DFT results

With a mean-field microkinetic model on rev-vdW-DF2 (worse than guessing on published processes), we obtain for rhodium deposition on a Rh(111) substrate by thermal ALD with sequential Rh(CpEt)(CO)2 and CH3CH2OH exposures (doses: 10 Pa for 2 s then 100 Pa for 10 s, with 5 s purges) (remark: this model missed its lab check; the model has no sink for the precursor's carbon, so any that stays limits growth; no growth of Rh, with solid C favoured; that may be false, as this functional puts deposition too far uphill) a net growth per cycle (GPC) of Rh at 100 °C of 0.00 atoms/nm², a net growth per cycle (GPC) of Rh at 200 °C of 0.053 atoms/nm², a net growth per cycle (GPC) of Rh at 300 °C of 0.15 atoms/nm² and a net growth per cycle (GPC) of Rh at 400 °C of 0.14 atoms/nm².